formula  system  method  remark  result
indium on the phosphorus site near the Al2O3/indium-terminated InP(001) interface  1.1 Å into the InP from interface 2, the lower cation-terminated (001) face of InP against Al2O3, at a site bonded to 4 In  HISS  one site in one model; includes a wider rearrangement of the stack; the same calculation in HSE06 missed its lab check  transition level above valence band of InP (+4/+2) 0.19 eV; transition level above valence band of InP (+2/0) 1.10 eV; transition level above valence band of InP (0/-1) 1.47 eV
As-for-Ga substitution near the interface of pseudomorphic In0.5Ga0.5As on InP(001)  8.1 Å inside the In0.5Ga0.5As layer from interface no. 1, 4-fold As coordination  HSE  one site in one model; this method missed its lab check  transition level above valence band of InP (+1/0) 0.92 eV; transition level below conduction band of InP (+1/0) 0.40 eV
an In dangling bond (backed by two P and one O) with Si in place of the In near the interface of HfO2 on In-terminated InP(001)  1.0 Å into the InP from interface 2, the lower cation-terminated (001) face of InP against HfO2  HISS  one site in one model; one charge is only metastable; the same calculation in HSE06 missed its lab check  transition level above valence band of InP (+2/0) 1.92 eV